Calculated properties

Ge₃Y₅ (space group P6₃/mcm), substitutional Sb impurity at the Ge site, 1 of 12 replaced by DFT-r2SCAN -> unit cell dimension a 8.538 Å, cell parameter along the c axis 6.430 Å, average nearest-neighbor distance at the 11-coordinate dopant site 3.287 Å, ΔV/V (per-atom volumes) 0.838 %